First-principles data

| Crystal | Space group | Case | Functional | Remark | Result | experiment |
|---|---|---|---|---|---|---|
| zinc-blende CuCl | F-43m | +1.5% biaxial strain in the (110) plane, other dimensions held | PBE+D3(BJ) | - | lowest optical phonon at the zone centre (negative if imaginary) 140.8 cm⁻¹ | - |
| vacancy-ordered double perovskite potassium bromoplatinate | - | - | LDA | - | lowest optical phonon at the zone centre (negative if imaginary) -35.56 cm⁻¹; birefringence (extraordinary less ordinary index) 0.000 | - |
| ReO3-type tungstic oxide | - | biaxially strained by -0.5% in the (001) plane | PET-OMAD-S (machine-learned potential) | - | lowest optical phonon at the zone centre (negative if imaginary) -207.8 cm⁻¹ | - |
| disilicon dinitride oxide | #36 | biaxially strained by +3% in the (001) plane | LDA | - | lowest optical phonon at the zone centre (negative if imaginary) 189.8 cm⁻¹ | - |
| Ag2GaSn | P-6m2 | - | PET-MAD-S 1.6 (machine-learned potential) | - | lowest optical phonon at the zone centre (negative if imaginary) 39.12 cm⁻¹ | - |
| 3R-molybdenum(IV) sulfide | #160 | - | LDA | - | lowest optical phonon at the zone centre (negative if imaginary) 294.8 cm⁻¹ | - |
| Al2NiRu | #31 | - | MACE-MPA-0 (machine-learned potential) | doubtful: it relaxed to a cell whose proportions differ from the given one's by over 8% | lowest optical phonon at the zone centre (negative if imaginary) 48.04 cm⁻¹ | - |
| ordered MgBr1.5I0.5 | #156 | +3% uniaxial deformation along [11-20], cell otherwise fixed | PBE+D3(BJ) | - | lowest optical phonon at the zone centre (negative if imaginary) 17.36 cm⁻¹; mean electronic relative permittivity 3.630 | - |
| CuPt-ordered Ga2PAs | R3m | - | LDA | - | lowest optical phonon at the zone centre (negative if imaginary) 70.64 cm⁻¹ | - |
| ordered Ge0.25Si0.75O2 | #71 | biaxially strained by +1.5% in the (010) plane | PET-OMat-S (machine-learned potential) | - | lowest optical phonon at the zone centre (negative if imaginary) 188.8 cm⁻¹ | - |
| ordered Mg0.25Zn0.75O | #156 | - | r²SCAN | - | lowest optical phonon at the zone centre (negative if imaginary) 74.04 cm⁻¹ | - |
| Al2NP | #156 | - | vdW-DF | - | lowest optical phonon at the zone centre (negative if imaginary) 152.7 cm⁻¹ | - |
| ordered CdSe0.5Te0.5 | #160 | biaxially strained by +2.4% in the (0001) plane | PET-OMat-S+D3(BJ) (machine-learned potential) | - | lowest optical phonon at the zone centre (negative if imaginary) 28.95 cm⁻¹ | - |
| ordered Ta0.5Nb0.5Mo | #10 | - | GGA-PBE | - | lowest optical phonon at the zone centre (negative if imaginary) 143.1 cm⁻¹ | - |
| TaSbO5 | #107 | - | GGA-PBE | - | lowest optical phonon at the zone centre (negative if imaginary) -160.6 cm⁻¹ | - |
| sulvanite-type copper tantalum selenide | - | +1.6% uniaxial deformation along [111] | GGA-PBEsol | - | lowest optical phonon at the zone centre (negative if imaginary) 74.57 cm⁻¹; mean electronic relative permittivity 7.453; long-wavelength refractive index (mean over directions) 2.730; birefringence (extraordinary less ordinary index) 0.016 | - |
| potassium iodide | #221 | biaxially strained by +2.4% in the (110) plane | GGA-PBEsol | - | lowest optical phonon at the zone centre (negative if imaginary) 56.97 cm⁻¹; mean electronic relative permittivity 3.342; long-wavelength refractive index (mean over directions) 1.828 | unstrained KI (B1, Fm-3m): refractive index 1.6666 (at 589 nm); unstrained KI (rock-salt, Fm-3m): electronic permittivity 2.69 (square of optical refractive index) |
| ordered Ge0.125Si0.875C | #160 | - | SevenNet-l3i5 (machine-learned potential) | - | lowest optical phonon at the zone centre (negative if imaginary) 81.88 cm⁻¹ | - |
| CdNi4Ce | #216 | -1.5% uniaxial deformation along [001] | PET-OMat-S (machine-learned potential) | - | lowest optical phonon at the zone centre (negative if imaginary) 105.1 cm⁻¹ | - |
| rhombohedral tetraaluminium tricarbide | - | biaxially strained by +1.5% in the (0001) plane | GGA-PBE | - | lowest optical phonon at the zone centre (negative if imaginary) 170.1 cm⁻¹ | - |
| Sc5AlN6 | P31m | - | PET-OMAD-S (machine-learned potential) | - | lowest optical phonon at the zone centre (negative if imaginary) 141.9 cm⁻¹ | - |
| GeSn2N4 | I-42d | - | PET-OMat-S (machine-learned potential) | - | lowest optical phonon at the zone centre (negative if imaginary) 88.67 cm⁻¹ | - |
| CdHgSe2 | P3m1 | -3% biaxial strain in the (11-20) plane | PET-MAD-S 1.6 (machine-learned potential) | - | lowest optical phonon at the zone centre (negative if imaginary) 23.47 cm⁻¹ | - |
| ZnCd2S2Se | #119 | - | Stillinger-Weber (force field) | - | lowest optical phonon at the zone centre (negative if imaginary) 86.83 cm⁻¹ | - |